DFT results

When substitutional calcium on the indium site in indium arsenide (charge -1) is calculated with DFT-r2SCAN (remark: the host's gap nearly or wholly closes in this functional), the stretching force constant between calcium and each of its 4 nearest arsenic atoms is 4.6 eV/Å².